At the DFT-r2SCAN level, the (211) surface of Cu3Ge in Pm-3m shows a surface energy per unit area of 1.21 J/m2.

According to DFT-r2SCAN, the cubic perovskite strontium germanate(210) surface has a surface energy per unit area of 1.12 J/m2.

At the DFT-r2SCAN level, the (311) surface of CuZr4S8 in F-43m shows a surface energy per unit area of 0.67 J/m2.

At the r2SCAN+rVV10 level, the Sn16(AsF3)(BF4)7F25(100) surface in #8 shows a surface energy per unit area of 0.18 J/m2.

According to DFT-r2SCAN, the BaScF5(11-1) surface in #15 has a surface energy per unit area of 0.39 J/m2.

According to r2SCAN+rVV10, the (213) surface plane of K2C2 (potassium carbide) in #142 (remark: perhaps lowered by a distortion) has a surface energy per unit area of 0.37 J/m2.

At the r2SCAN+rVV10 level, the (101) surface of CuPtSbS2 in Pnma shows a surface energy per unit area of 0.67 J/m2.

At the DFT-r2SCAN level, the Co4Ga3Ge(10-11) surface in #146 shows a surface energy per unit area of 1.56 J/m2.

According to DFT-r2SCAN, the ordered Mg0.8Zn0.2Se(10-1) surface in #4 has a surface energy per unit area of 0.47 J/m2.

At the DFT-r2SCAN level, the ordered Mg1.5Cd1.5Rh(0001) surface in #189 shows a surface energy per unit area of 1.11 J/m2.

At the DFT-r2SCAN level, the Nb36CrSi23(110) surface in #25 shows a surface energy per unit area of 2.21 J/m2.

At the DFT-r2SCAN level, the Zr2AlSi(111) surface in #38 shows a surface energy per unit area of 1.79 J/m2.

At the r2SCAN+rVV10 level, the CsHgScTe3(010) surface in #63 shows a surface energy per unit area of 0.32 J/m2.

At the DFT-r2SCAN level, the (211) surface of TaMo4Si3 in I4/mcm shows a surface energy per unit area of 2.36 J/m2.

At the DFT-r2SCAN level, the Sc3Ga2Ge3(010) surface in #63 shows a surface energy per unit area of 1.01 J/m2.

At the DFT-r2SCAN level, the (001) surface of KAg2SbS4 in I-42m (remark: may be polar) shows a surface energy per unit area of 0.60 J/m2.